{"formula": "gaseous GaEt3", "case": "name: triethylgallium (TEGa)", "xc": "ωB97M-V without VV10//ωB97X-D3(BJ)", "remark": "not checked against measurements", "mean static electronic polarizability [Å³]": 15.6}
{"formula": "gaseous Co(SiH3)(CO)", "case": "name: carbonyl(silyl)cobalt", "xc": "ωB97M-V without VV10//ωB97X-D3(BJ)", "remark": "not checked against measurements", "mean static electronic polarizability [Å³]": 11.9}
{"formula": "gaseous SnCl3(OAc)", "case": "name: (acetato)trichlorotin", "xc": "ωB97M-V without VV10//ωB97X-D3(BJ)", "remark": "not checked against measurements", "mean static electronic polarizability [Å³]": 16.0}
{"formula": "gaseous MoF5(OH)", "case": "name: pentafluoro(hydroxo)molybdenum", "xc": "ωB97M-V without VV10//ωB97X-D3(BJ)", "remark": "not checked against measurements", "mean static electronic polarizability [Å³]": 7.93}
{"formula": "gaseous YH3", "case": "name: yttrium trihydride", "xc": "ωB97M-V without VV10//ωB97X-D3(BJ)", "remark": "not checked against measurements", "mean static electronic polarizability [Å³]": 7.70}
{"formula": "gaseous Rh(hfac)(CO)", "case": "name: carbonyl(hexafluoroacetylacetonato)rhodium", "xc": "ωB97M-V without VV10//ωB97X-D3(BJ)", "remark": "not checked against measurements", "mean static electronic polarizability [Å³]": 18.4}
{"formula": "gaseous TaF5(NHMe2)", "case": "name: (dimethylamine)pentafluorotantalum", "xc": "ωB97M-V without VV10//ωB97X-D3(BJ)", "remark": "not checked against measurements", "mean static electronic polarizability [Å³]": 11.2}
{"formula": "gaseous Zn(CF3)2", "case": "name: bis(trifluoromethyl)zinc", "xc": "ωB97M-V without VV10//ωB97X-D3(BJ)", "remark": "not checked against measurements", "mean static electronic polarizability [Å³]": 8.11}